DFT results

crystal; symmetry; theory; atomic volume [Å^3/atom]
CoTi2O5; Cmcm; r2SCAN+U; 11.5